At the DFT (PBEsol) level, CdPbSe3Sn (space group No. 107) (8 GPa) shows a volumetric change of -10.60 %.
According to DFT-LDA, Al4C5HfZr (space group No. 160) (3 GPa) has a volumetric change of -1.423 %.
At the r2SCAN meta-GGA level, ScCu3Se3 (space group R-3) (at 10 GPa) shows a volumetric change of -10.44 %.
According to r2SCAN meta-GGA, dhcp Al (space group P63/mmc) (at 1.5 GPa) has a volumetric change of -1.564 %.
According to DFT (PBEsol), Cd4HgSSe4 (space group No. 160) (6 GPa) has a volumetric change of -8.673 %.
According to DFT (PBE), TaCr5N6 (space group P-6m2) (at 3 GPa) has a volumetric change of -0.875 %.
According to PBE+D3(BJ), WMoS2Se2 (space group R3m) (at 1 GPa) has a volumetric change of -1.865 %.
At the PBE+D3(BJ) level, LuAgPF (space group R3m) (at 2 GPa) shows a volumetric change of -1.999 %.
According to r²SCAN+rVV10, CdPbSe2 (space group P4mm) (at 4 GPa) has a volumetric change of -11.04 %.
According to DFT (PBEsol), Cu2Ni6PdSn3 (space group No. 164) (3 GPa) has a volumetric change of -1.623 %.
According to DFT (PBE), hexagonal tungstia (space group No. 191) (20 GPa) has a volumetric change of -9.332 %.
At the DFT (PBEsol) level, tetragonal lithium indate (10 GPa) shows a volumetric change of -8.317 %.
According to DFT (PBEsol), TiSn2SiO8 (space group P3m1) (at 4 GPa) has a volumetric change of -3.738 %.
According to DFT (PBE), Mg2Zn3O5 (space group R-3m) (at 6 GPa) has a volumetric change of -3.412 %.
At the r2SCAN meta-GGA level, rutile NbO2 (space group P42/mnm) (at 6 GPa) shows a volumetric change of -2.213 %.
At the DFT (PBE) level, AlBN2 (space group No. 156) (5 GPa) shows a volumetric change of -1.953 %.